Calculated properties

Rb2NaFeBr6 (space group Fm-3m), on the lattice of Cs2NaFeBr6; HSE06; maximum spin magnetic moment on a single atom 4.038 Bohr magnetons
V6CO2 (space group P-31m); r2SCAN+rVV10; electronic DOS in a window of about ±0.2 eV centered on the Fermi energy 0.757 states/eV per atom
Cs4HClBr2 (space group P2/m); HSE06 (remark: doubtful); electron band mass 0.66 mₑ
Au2CuAlTe4 (space group Fmm2, orthorhombic); PBEsol; atomic volume 28.2 A^3/atom
PtPdSi (space group Amm2, orthorhombic), +3% [100] uniaxial strain, lateral dimensions fixed; PBEsol; electronic DOS in a window of about ±0.2 eV centered on the Fermi energy 0.226 states/eV per atom; elastic strain energy 8.421 meV/atom; axial stress under uniaxial loading (tensile positive) 6.358 GPa
CuCoSnSe4 (space group Imma, orthorhombic), biaxial ε_∥ = +3%, (001) plane; HSE06; distance from selenium to the furthest atom in its first coordination sphere 2.696 Å; lattice strain Δd/d_0 of the (001) planes -2.821 %
LiZrPtGa (space group F-43m); PBEsol; lowest zone-centre optic mode frequency (negative when imaginary) 157.1 cm^-1; average electronic part of the relative permittivity 17.61; energy at which optical absorption first reaches 10 per micrometre 1.903 eV; reflectivity at 589 nm 56.37 %; refractive index n (λ = 589 nm) 6.710; refractive index n (λ = 193 nm) 1.288
Cs2NaFeBr6 (space group Fm-3m); r²SCAN (remark: not the ground state; doubtful); hole effective mass m_h* harmonically averaged over directions 1.202 mₑ
3R-CuInO2, -1.5% [1-100] uniaxial strain; LDA; theoretical E_g^dir 0.720 eV
LuSbO4 (space group P2/c, monoclinic); SevenNet-l3i5 (machine-learned potential); E_form -2.42 eV/atom
ordered Sr0.5Ca0.5PdCd2Si (space group C2, monoclinic); r2SCAN-L; theoretical band gap 0.00 eV
Mg3CdN2O (space group P4/mmm, tetragonal); HSE06; E_form -0.95 eV/atom
BaLa2Hg4 (space group Immm, orthorhombic), cell parameters taken from BaSr2Hg4; r²SCAN; mean NN distance 3.212 Å; mean bond length between the La site and its 7 nearest neighbours 3.342 Å
PtAu2AgIn2 (space group R3m, rhombohedral); PET-OMat-S (machine-learned potential); elastic constant C11 80.54 GPa; elastic constant C12 81.27 GPa; elastic constant C13 78.17 GPa; elastic constant C33 101.2 GPa; elastic constant C44 28.75 GPa
ordered Ga0.75Al0.25P0.25As0.75 (space group P3m1, trigonal), biaxial ε_∥ = +2%, (10-10) plane; r2SCAN+D3(BJ); theoretical E_g^dir 1.129 eV
TaMoAsSb (space group Imm2, orthorhombic); PBEsol+DMFT; maximum dynamically screened moment of a d shell in the paramagnetic state 0.098 Bohr magnetons; largest instantaneous d-electron local moment 1.792 Bohr magnetons; quasi-particle mass in units of the bare band mass 1.087
ZrSe3 (space group P21/m), +0.75% shear strain between [010] and [100]; r2SCAN+D3(BJ); elastic strain energy 0.113 meV/atom; tangential stress 0.198 GPa
ordered Sn0.8Ge0.2Te (space group I4/mmm, tetragonal), +3% [001] uniaxial strain; HSE06; theoretical band gap 0.34 eV
SrLa2PbO6 (space group R-3), on the lattice of CaLa2PbO6; HSE06; mean NN distance 2.195 Å; mean bond length between the Sr site and its 6 nearest neighbours 2.400 Å
BaHfP2 (space group R-3m, rhombohedral); PET-OMat-S (machine-learned potential); elastic constant C44 58.24 GPa; Voigt-Reuss-Hill Poisson ratio ν_VRH 0.247; aggregate compressional wave velocity V_P 4.587 km s⁻¹; polycrystalline transverse sound velocity 2.660 km s⁻¹; Θ_D (elastic) 301.7 K
C2HI5 (space group Pnma, orthorhombic), under 1.5 GPa pressure; HSE06+D3(BJ); theoretical band gap 2.05 eV
Sn2Cd3S2Se3 (space group R3m, rhombohedral); PET-OMat-S (machine-learned potential) (remark: without LO-TO splitting); maximum zone-center phonon frequency (no LO-TO splitting) 208 cm^-1
Fe2CoB2 (space group P4/mbm, tetragonal); r²SCAN (remark: doubtful); orbital magnetic moment of the most magnetic element 0.042 Bohr magnetons
alpha-WB (space group I4_1/amd, tetragonal); PBEsol; electronic DOS in a window of about ±0.2 eV centered on the Fermi energy 0.297 states/eV per atom
AuRh7 (space group Fm-3m, cubic), +1.2% [110] uniaxial strain; r²SCAN; electronic DOS in a window of about ±0.2 eV centered on the Fermi energy 1.608 states/eV per atom; elastic strain energy 2.012 meV/atom; axial stress under uniaxial loading (tensile positive) 3.708 GPa
Cs2NaMnH6 (space group P-3m1, trigonal), biaxial ε_∥ = +3%, (0001) plane; B1WC (remark: doubtful); theoretical band gap 2.29 eV
CsErO2 (space group R-3m, rhombohedral); r2SCAN-L; magnetic moment 0.75 Bohr magnetons per atom
CoAu2Ni2 (space group I4mm); PET-OMat-S (machine-learned potential); E_form 0.12 eV/atom
ZrSeTe (space group I2_12_12_1, orthorhombic), -0.5% [010] uniaxial strain; HSE06; atomic volume 38.7 A^3/atom
Ta3Cr5 (space group P4/mmm, tetragonal); MACE-MPA-0 (machine-learned potential) (remark: without LO-TO splitting); maximum zone-center phonon frequency (no LO-TO splitting) 262 cm^-1
MnPd10 (space group C2/m); r²SCAN; electronic DOS in a window of about ±0.4 eV centered on the Fermi energy 1.090 states/eV per atom; spin polarisation near the Fermi level -18.61 %; maximum spin magnetic moment on a single atom 4.113 Bohr magnetons
NaScTe2 (space group R-3m, rhombohedral); HSE06; E_form -1.40 eV/atom